First-principles data

compound & symmetry & case & experiment & theory & remark & result \\
\hline
tetragonal Y4SeO3F4 & No. 107 & - & - & r²SCAN & doubtful: the cell and its end members may not have kept one structure & energy of mixing ΔE_mix (reference states: YOF and YSeF, both in space group P4/nmm) 234.5 meV atom⁻¹ \\
hexagonal MgPd2Ga & No. 194 & - & - & r²SCAN+D3(BJ)-ATM & - & volume 16.3 A^3/atom \\
orthorhombic Sn3Pb2Si3 & No. 38 & at 3 GPa & - & LDA & - & volume 27.8 A^3/atom \\
MoPt2-type WPt2 & - & at 4 GPa & - & HSE & without LO-TO splitting & ω_max(Γ) 199 cm⁻¹ \\
orthorhombic Mg2PN3 & No. 36 & - & - & r²SCAN+D3(BJ) & - & static dielectric constant κ 9.1 \\
trigonal CdZn4Te5 & No. 156 & -1% biaxial strain in the (0001) plane & - & bond-order (force field) & - & volume 28.3 A^3/atom \\
hexagonal La3CuGeSe7 & No. 173 & - & - & r²SCAN & - & ω_max(Γ) of the simulation cell 297.7 cm⁻¹ \\
white tin (Sn) & - & +1.6% biaxial strain in the (100) plane & Sn (β-Sn, I41/amd): highest zone-centre phonon 126.6 cm⁻¹ (Γ5 mode, zero-pressure value of fit to pressure data, Raman spectroscopy) & LDA & without LO-TO splitting & ω_max(Γ) 129 cm⁻¹ \\
orthorhombic CsCuSe & No. 63 & - & - & r²SCAN & - & calculated smallest direct gap 1.818 eV \\
trigonal ZrTi3S7Se & No. 156 & - & - & r²SCAN+rVV10 & - & DOS near EF (about ±0.4 eV) 0.220 states/eV per atom \\
hexagonal KNbS2 & No. 187 & - & - & PET-MAD-S 1.6 (machine-learned potential) & - & E_f -1.43 eV per atom \\
Fe6Al3VSi2 & Cmmm & - & - & SCAN+rVV10 & - & DOS near EF (about ±0.4 eV) 0.676 states/eV per atom \\